## MgAu2HF11 (P21/c)
r2SCAN+rVV10 results
mh* along b: 5.3 mₑ
hole mass along an axis tilted 8° from [101]: 15 mₑ

## α-quartz BeF2 (P3121)
DFT-r2SCAN results
hole effective mass mh* in the (001) plane: 20 mₑ
hole eff. mass (c direction): 6.6 mₑ